According to r²SCAN+rVV10, Fr4HgP2 (R-3m) has a formation energy of -0.4 eV/atom.
At the r2SCAN meta-GGA level, HoPt2In (P6_3/mmc) shows a density of states at the Fermi level with spin-orbit coupling of 0.54 per eV per atom.